Calculated properties

Within DFT-r2SCAN, Ir3AcRa4O12 [C2/m, no. 12] is found to have a hole mass (along a) of 1.8 m_e, a hole mass (along b) of 3.6 m_e and a hole mass (normal to the ab plane) of 29 m_e.
PdCoB [Fdd2, no. 43] was studied in DFT-r2SCAN, where its site moments (Co) equals 0.70 μB and its site moments (B) equals -0.07 μB.
Within DFT-r2SCAN, Fe4SmP12 [Im-3, no. 204] is found to have an interband ε2 (0.5 eV) of 16, an interband ε2 (0.75 eV) of 5.0, an interband ε2 (1 eV) of 3.8, an interband ε2 (1.25 eV) of 1.5, an interband ε2 (1.5 eV) of 3.0 and an interband ε2 (2 eV) of 15.
C14H12O3 [P-1, no. 2] was studied in r2SCAN+rVV10, where its formation energy equals -0.2 eV/atom.
As measured, K2UF6 (phase not stated) has a refractive index of 1.512 (at 589 nm, greatest principal value) and a refractive index of 1.484 (at 589 nm, middle principal value). Within r2SCAN+U shifted to the HSE06 gap, K2UF6 [P-62m] is found to have a refractive index at 589 nm (across c) of 1.54 and a refractive index at 589 nm (along c) of 1.55.
Bi4ZrScCa2 [P2/m, no. 10] was studied in r2SCAN+rVV10, where its resistivity times mean free path along worst axis equals 71.8 ×10⁻¹⁶ Ω m².
Sr3O5H4 [P-3m1, no. 164] was studied in r2SCAN+rVV10, where its distance to the next valence band equals 0.00 eV.
V2CSe [P63/mmc, no. 194] was studied in DFT-r2SCAN, where its largest spin moment within a sphere equals 0.49 μB.